Simulation summary

At the the study of adsorption in HSE06 (starting from r²SCAN's structures) level, a (110)-oriented Ti<sub>2</sub>PdCu<sub>2</sub> surface (space group #71) shows a HSE06-calculated chlorine adsorption energy ΔE_Cl of -2.379 eV.
At the the study of adsorption in HSE06 (starting from r²SCAN's structures) level, a (112)-oriented Ti<sub>4</sub>Zn<sub>3</sub>Al surface (space group #47) shows a HSE06-calculated chlorine adsorption energy ΔE_Cl of -2.225 eV.
According to the study of adsorption in HSE06 (starting from r²SCAN's structures), the (101) surface of ZrMo2Al4 (space group I4/mmm) (slab: large) has a HSE06-calculated chlorine adsorption energy ΔE_Cl of -1.223 eV.
According to the study of adsorption in HSE06 (starting from r²SCAN's structures), a (111)-oriented Y<sub>2</sub>Al<sub>3</sub>Si surface (space group #25) has a HSE06-calculated chlorine adsorption energy ΔE_Cl of -2.03 eV.
According to the study of adsorption in HSE06 (starting from r²SCAN's structures), a (0001)-oriented Zr<sub>2</sub>Al<sub>3</sub>C<sub>4</sub> surface (space group #194) has a HSE06-calculated chlorine adsorption energy ΔE_Cl of -2.38 eV, a NH<sub>3</sub> adsorption energy (HSE06) of -1.19 eV and a difference in adsorption energy (Cl minus NH<sub>3</sub>) at the HSE06 level of -1.19 eV.